DFT results

hydroxylated α-cristobalite SiO2(101) with 4.9 single silanols per nm², reaction O-Hf(C5H5)(NMe2)2* + O3 → O-Hf(NMe2)2(C5H5O3)* (oxidant's insertion; following O-H* + HfCp(NMe2)3 → O-Hf(C5H5)(NMe2)2* + HNMe2; the grafted Hf is bonded to one O of the surface), lateral cell area of 1.63 nm²
functional: HSE06-D3(BJ)//r2SCAN+rVV10
remark: not checked against measurements; an electron probably moves on adsorption; its electronic state is in doubt; the surface has already gained unpaired spins
energy of adsorption before reaction, with negative values for bound states: -0.42 eV

Si(111) with a monolayer of H (one on each outermost Si atom), etch step (*Si)Ge(OH)3 + HCl(g) → *SiH + GeCl(OH)3(g) (HCl breaking the last Ge-Si back bond), 1.15 nm² slab model
functional: r2SCAN+rVV10
remark: not checked against measurements
energy change on adsorption of the intact reactant (negative if bound): -0.46 eV
ΔE_rxn with reactants and products at infinite separation: -0.11 eV
E(adsorbed products) − E(separated reactants): -0.40 eV
desorption energy of the gas-phase product: 0.29 eV